Computed values

LiIr2Ge2 in I4/mmm; PBEsol; energy of formation -0.33 eV/atom
cubic Cu<sub>7</sub>Al in #225; HSE06; density of states within about 0.2 eV of the Fermi level 0.172 states/eV per atom
monoclinic Ba<sub>2</sub>Zn<sub>3</sub>CdO<sub>6</sub> in #5; evGW0@r2SCAN; computed smallest direct gap 2.807 eV
Sr3AsBr3 in Pm-3m, no. 221; LDA; computed band gap 1.39 eV
cubic HfTaF<sub>6</sub> in #225; LDA (remark: doubtful: a missing or small moment may come from starting with too little spin, or none); energy of formation -3.06 eV/atom
monoclinic Na<sub>2</sub>MoO<sub>2</sub>S<sub>2</sub> in #15; PBEsol; volume 19.8 Å³/atom
monoclinic Cd<sub>2</sub>BeZnS<sub>3</sub>Se in #6; PBEsol (remark: doubtful); mean electronic relative permittivity 6.400; long-wavelength refractive index (mean over directions) 2.530
Ga5AlN6 in P3m1; r²SCAN; computed smallest direct gap 2.614 eV